At the r2SCAN-D4//ωB97X-D3(BJ) level, gaseous Rh(N(CH3)2)Cl2 (remark: a ground state's spin is unsure) shows a singlet–triplet gap (E_S − E_T) of -4.3 kJ mol⁻¹.